Calculated properties

| Crystal | System | Method | Remark | Defect-induced initial-state Al 2p core-level shift for one atom 3.3 Å from the defect center [eV] | Defect-induced initial-state O 1s core-level shift for one atom 3.4 Å from the defect center [eV] | Defect-induced initial-state O 1s core-level shift for one atom 3.5 Å from the defect center [eV] | Defect-induced initial-state Zr 3d core-level shift for one atom 3.5 Å from the defect center [eV] |
|---|---|---|---|---|---|---|---|
| a-ZrO2/a-Al2O3 stack | O vacancy (charge +2; 0.3 Å into the amorphous Al2O3 from the interface; nearest its centre are O at 0.2 Å, Al at 1.7 Å and Zr at 2.1 Å) in a stack | PBEsol on HSE06 geometries | atoms' shifts narrowly missed their lab check; one small model of the interface; includes a wider rearrangement of the stack; atoms move off their sites; the defect has rebonded away from its first site | 0.21 | 0.18 | 0.19 | 0.02 |